DFT results

Q: What does r2SCAN on r2SCAN+rVV10 geometries give for a surface Ru atom (bonded to 3 H and 9 Ru, and to N of the adsorbate; 0.1 Å above the adsorbate-free surface's top heavy atom) beside intact adsorbed MeNH2 on Ru(0001), with a full layer of H in fcc hollows (coverage 0.99 per nm²)?
A: The initial-state Bader charge of Ru (no core hole) is 0.29 e and the Bader charge of Ru with the core hole (hole charge included) is -0.02 e.